Simulation summary

ScAgSSe (R3m) by RPA@r2SCAN -> energy of formation -1.36 eV/atom